formula, case, functional, remark, minimum bond distance r_min(Pt–Pt) [Å], largest bonded Pt–Pt distance [Å], Pt–C bond length to the adsorbate [Å]
bare Pt(111) surface, "surface Pt atom (bonded to 9 Pt, and to C of the adsorbate; 0.2 Å above the adsorbate-free surface's top heavy atom; one of 3 alike) beside the adsorbed product of the step CCTBA → CO* + C11H10Co2O5* (CCTBA dissociates at its Co-C bond), surface concentration Γ = 0.94 nm⁻²", r2SCAN+rVV10, the program warned about the relaxation's electronic state; the product may have lower forms, 2.71, 2.99, 1.97